Computed values

Calculations on Ti4C2SbS (P-6m2, No. 187) with r²SCAN yield a mean Bader charge on titanium atoms of 1.58 e, a mean Bader charge on carbon atoms of -2.06 e, a mean Bader charge on antimony atoms of -0.91 e and a mean Bader charge on sulfur atoms of -1.29 e.

Calculations on Ti2MoAl (Fm-3m) with r²SCAN yield a mean Bader charge on titanium atoms of 1.10 e, a mean Bader charge on molybdenum atoms of -1.56 e and a mean Bader charge on aluminum atoms of -0.63 e.

Calculations on nickel palladium silicide (Ni7PdSi8) (P-1, No. 2) with r²SCAN yield a mean Bader charge on nickel atoms of -0.47 e, a mean Bader charge on palladium atoms of -0.88 e and a mean Bader charge on silicon atoms of 0.52 e.

With r²SCAN, we obtain for ZnScInO4 (Imma) a mean Bader charge on zinc atoms of 1.34 e, a mean Bader charge on scandium atoms of 2.09 e, a mean Bader charge on indium atoms of 1.91 e and a mean Bader charge on oxygen atoms of -1.34 e.

With r²SCAN+rVV10, we obtain for Al2EuSe2S2 (Cccm, No. 66) a mean Bader charge on europium atoms of 1.52 e, a mean Bader charge on aluminum atoms of 2.29 e, a mean Bader charge on selenium atoms of -1.49 e and a mean Bader charge on sulfur atoms of -1.56 e.

With r²SCAN, we obtain for BaCmF5 (C2/c, No. 15) a mean Bader charge on barium atoms of 1.74 e, a mean net Bader charge per curium atom of 2.33 e and a mean Bader charge on fluorine atoms of -0.81 e.

With r²SCAN, we obtain for the Y-Mg-Ag compound Y3Mg9Ag2 (Immm, No. 71) a mean Bader charge on yttrium atoms of 1.28 e, a mean Bader charge on magnesium atoms of 0.29 e and a mean Bader charge on silver atoms of -2.86 e.

Calculations on barium palladium silicide (BaPdSi4) (C2/m, No. 12) with r²SCAN yield a mean Bader charge on barium atoms of 1.23 e, a mean Bader charge on palladium atoms of -0.78 e and a mean Bader charge on silicon atoms of -0.11 e.

With r²SCAN, we obtain for chromium nickel boride (Cr3NiB6) (Amm2, No. 38) a mean Bader charge on chromium atoms of 1.07 e, a mean Bader charge on nickel atoms of 0.18 e and a mean Bader charge on boron atoms of -0.57 e.

With r²SCAN, we obtain for YV6Sn2Ge4 (P6/mmm) a mean Bader charge on yttrium atoms of 1.57 e, a mean Bader charge on vanadium atoms of 0.62 e, a mean Bader charge on tin atoms of -0.68 e and a mean Bader charge on germanium atoms of -0.98 e.

Calculations on cesium thallium lutetium fluoride (Cs2TlLuF6) (Fm-3m, No. 225) with r²SCAN yield a mean Bader charge on cesium atoms of 0.92 e, a mean Bader charge on thallium atoms of 0.88 e, a mean Bader charge on lutetium atoms of 2.32 e and a mean Bader charge on fluorine atoms of -0.84 e.

Calculations on the Mg-Zr-Pd compound Mg2ZrPd3 (P4/mmm, No. 123) with r²SCAN yield a mean Bader charge on magnesium atoms of 1.58 e, a mean Bader charge on zirconium atoms of 1.43 e and a mean Bader charge on palladium atoms of -1.53 e.